First-principles data

| compound | space group | theory | electron effective mass parallel to the layers [mₑ] | DOS effective mass m$_d$* of the conduction band [mₑ] | effective density of states at the conduction band edge at 300 K [cm⁻³] | energy of the next conduction band above the lowest one [eV] | hole mass [mₑ] | effective hole mass in the layer plane [mₑ] |
|---|---|---|---|---|---|---|---|---|
| CdS$_6$I$_2$ | No. 12 | r2SCAN+rVV10 | 1.0 | 1.2 | 3.3e+19 | 0.61 | 3.7 | 2.7 |